DFT results

Q: What does PET-OMAD-S (machine-learned potential) give for B₅P₃As₂ in R3m, no. 160?
A: The lowest zone-center optical phonon frequency (negative if imaginary) is 95.46 cm⁻¹.

Task: estimate the rigid-ion Morse (force field) result for MgZnO2 in Cmmm.
Answer: lowest zone-center optical phonon frequency (negative if imaginary) 62.31 cm⁻¹

Q: What does PBEsol+D3(BJ) give for antifluorite Li2Te in Fm-3m?
A: The lowest zone-center optical phonon frequency (negative if imaginary) is 287.4 cm⁻¹.

Q: What does GFN1-xTB (tight binding) give for an isolated sheet of zirconium(IV) sulfide (uniaxial strain εxx = -0.75%, x ∥ shortest lattice vector)?
A: The lowest zone-center optical phonon frequency (negative if imaginary) is 164.2 cm⁻¹.

Q: What does MACE-MPA-0+D3(BJ) (machine-learned potential) give for chalcopyrite copper indium selenide (under uniaxial strain of -3% in the [001] direction, other dimensions fixed)?
A: The lowest zone-center optical phonon frequency (negative if imaginary) is 47.78 cm⁻¹.

Task: estimate the DFT-PBE result for ordered CdS₀.₅Se₀.₅ in P3m1, no. 156.
Answer: lowest zone-center optical phonon frequency (negative if imaginary) 35.70 cm⁻¹

Task: estimate the DFT-PBEsol result for NaAgClBr in R3m, no. 160.
Answer: lowest zone-center optical phonon frequency (negative if imaginary) 73.01 cm⁻¹

Q: What does rigid-ion Morse (force field) give for TiSiO4 in F-43m?
A: The lowest zone-center optical phonon frequency (negative if imaginary) is 80.53 cm⁻¹.

Q: What does DFT-PBEsol give for chalcopyrite MgSiAs2 in I-42d?
A: The lowest zone-center optical phonon frequency (negative if imaginary) is 71.12 cm⁻¹.

Q: What does RPBE+D3 give for AlBP2 in P-4m2?
A: The lowest zone-center optical phonon frequency (negative if imaginary) is 190.2 cm⁻¹.

Q: What does MACE-MPA-0+D3(BJ) (machine-learned potential) give for Zn₂SnGeO₆ in R3, no. 146?
A: The lowest zone-center optical phonon frequency (negative if imaginary) is 113.7 cm⁻¹.

Task: estimate the DFT-PBEsol result for InGaNSb in Pmm2, no. 25.
Answer: lowest zone-center optical phonon frequency (negative if imaginary) 79.36 cm⁻¹